Simulation summary

WNi8 in I4/mmm, (001) surface, 7.1 Å film by MVS → E_vac − E_F 4.93 eV
orthorhombic Mg3IrCu in Cmcm, no. 63, (110) face, t_film = 8.6 Å by MVS → E_vac − E_F 3.58 eV